Relaxed structures from a DFT study of a free-standing 2.94 nm thick (110) film of MoSi2 (I4/mmm); 13 atomic layers, with 5.6 H atoms/nm² adsorbed in an ordered layer on the top face

They can include metastable forms, forms that only their symmetry keeps from distorting, and reference structures, such as a clean host or a free molecule. Many lattices were held, and may come from another functional.

A film (1 H, 13 Mo and 26 Si atoms), relaxed in PBEsol:
40
Lattice="4.5187 0 0 2.2478 3.9199 0 0 0 42.2" pbc="T T F"
Si 2.309 1.352 7.534
Si 4.503 2.623 7.533
Mo 0.023 0.028 7.628
Si 1.136 0.673 9.766
Mo 3.407 1.989 9.817
Si 5.677 3.304 9.767
Si 2.287 1.342 12.039
Si 4.527 2.639 12.039
Mo 0.024 0.031 12.053
Si 1.141 0.68 14.294
Mo 3.408 1.993 14.304
Si 5.675 3.306 14.295
Mo 0.025 0.037 16.556
Si 2.292 1.35 16.552
Si 4.525 2.644 16.552
Si 1.141 0.688 18.809
Mo 3.409 2.002 18.81
Si 5.676 3.315 18.809
Mo 4.544 0.047 21.063
Si 2.292 1.361 21.067
Si 4.524 2.654 21.067
Si 1.14 0.7 23.324
Mo 3.407 2.013 23.315
Si 5.674 3.326 23.324
Mo 4.541 0.058 25.565
Si 2.289 1.372 25.582
Si 4.522 2.665 25.582
Si 1.136 0.709 27.841
Mo 3.404 2.023 27.812
Si 5.672 3.337 27.841
Mo 4.537 0.068 30.06
Si 2.285 1.38 30.1
Si 4.519 2.674 30.1
Mo 3.4 2.028 32.309
Si 1.139 0.719 32.369
Si 5.661 3.339 32.373
Mo 4.527 0.074 34.541
Si 2.296 1.402 34.631
Si 4.485 2.67 34.637
H 4.444 0.131 36.282

A film (1 H, 13 Mo and 26 Si atoms), relaxed in PBEsol:
40
Lattice="4.5187 0 0 2.2478 3.9199 0 0 0 42.2" pbc="T T F"
Si 2.284 1.328 7.555
Si 4.477 2.599 7.559
Mo 4.516 0.004 7.652
Si 1.11 0.65 9.789
Mo 3.38 1.965 9.841
Si 5.651 3.281 9.791
Mo 4.516 0.006 12.077
Si 2.26 1.317 12.062
Si 4.501 2.615 12.062
Si 1.114 0.655 14.318
Mo 3.381 1.968 14.328
Si 5.647 3.281 14.318
Mo 4.515 0.01 16.581
Si 2.264 1.323 16.577
Si 4.496 2.616 16.576
Si 1.112 0.657 18.835
Mo 3.38 1.97 18.836
Si 5.647 3.284 18.835
Mo 4.515 0.011 21.091
Si 2.264 1.324 21.095
Si 4.496 2.617 21.094
Mo 3.38 1.97 23.346
Si 1.112 0.657 23.355
Si 5.647 3.284 23.354
Mo 4.515 0.01 25.598
Si 2.264 1.323 25.616
Si 4.496 2.616 25.616
Mo 3.38 1.969 27.849
Si 1.112 0.655 27.878
Si 5.649 3.283 27.879
Mo 4.516 0.009 30.1
Si 2.264 1.322 30.14
Si 4.498 2.616 30.141
Si 1.119 0.659 32.413
Mo 3.381 1.969 32.35
Si 5.642 3.279 32.413
Mo 4.513 0.012 34.585
Si 2.282 1.339 34.678
Si 4.472 2.608 34.676
H 4.477 0.051 36.33

A film (1 H, 13 Mo and 26 Si atoms), relaxed in PBEsol:
40
Lattice="4.5187 0 0 2.2478 3.9199 0 0 0 42.2" pbc="T T F"
Si 2.283 1.331 7.558
Si 4.478 2.602 7.558
Mo 4.515 0.007 7.651
Si 1.109 0.651 9.791
Mo 3.38 1.967 9.841
Si 5.652 3.282 9.791
Mo 4.516 0.008 12.077
Si 2.26 1.319 12.062
Si 4.5 2.616 12.062
Si 1.114 0.655 14.317
Mo 3.38 1.968 14.326
Si 5.647 3.281 14.317
Mo 4.517 0.009 16.576
Si 2.265 1.322 16.574
Si 4.497 2.616 16.575
Si 1.115 0.657 18.831
Mo 3.382 1.97 18.829
Si 5.65 3.284 18.831
Mo 4.519 0.011 21.082
Si 2.268 1.325 21.089
Si 4.499 2.618 21.089
Si 1.117 0.66 23.346
Mo 3.384 1.973 23.335
Si 5.652 3.287 23.346
Mo 4.52 0.015 25.586
Si 2.269 1.328 25.605
Si 4.502 2.622 25.603
Mo 3.385 1.976 27.836
Si 1.119 0.664 27.858
Si 5.65 3.289 27.866
Mo 4.523 0.019 30.082
Si 2.266 1.329 30.106
Si 4.505 2.626 30.136
Mo 3.401 1.988 32.307
Si 1.13 0.672 32.403
Si 5.661 3.297 32.374
Mo 4.498 0.005 34.51
Si 4.485 2.616 34.535
Si 2.237 1.313 34.894
H 2.136 1.242 36.429

A film (1 H, 13 Mo and 26 Si atoms), relaxed in r2SCAN:
40
Lattice="4.5187 0 0 2.2478 3.9199 0 0 0 42.2" pbc="T T F"
Si 2.301 1.293 7.491
Si 4.503 2.568 7.491
Mo 2.267 3.891 7.571
Si 1.131 0.615 9.723
Si 5.673 3.246 9.723
Mo 3.402 1.931 9.766
Si 2.282 1.282 12.007
Si 4.521 2.579 12.007
Mo 2.267 3.891 12.014
Si 1.135 0.617 14.272
Mo 3.402 1.931 14.276
Si 5.669 3.244 14.272
Si 2.286 1.284 16.539
Si 4.518 2.577 16.539
Mo 2.267 3.891 16.54
Si 1.134 0.617 18.806
Mo 3.402 1.931 18.804
Si 5.67 3.245 18.806
Si 2.287 1.285 21.072
Si 4.517 2.577 21.072
Mo 2.267 3.891 21.068
Si 1.134 0.617 23.339
Mo 3.402 1.931 23.33
Si 5.67 3.244 23.339
Si 2.287 1.285 25.606
Si 4.517 2.577 25.606
Mo 2.267 3.891 25.59
Mo 3.402 1.931 27.849
Si 1.133 0.616 27.873
Si 5.671 3.245 27.873
Si 2.286 1.284 30.14
Si 4.518 2.577 30.14
Mo 2.267 3.891 30.108
Si 1.138 0.619 32.421
Mo 3.402 1.931 32.365
Si 5.666 3.242 32.421
Mo 2.267 3.891 34.618
Si 2.308 1.297 34.678
Si 4.496 2.565 34.678
H 2.267 3.891 36.362
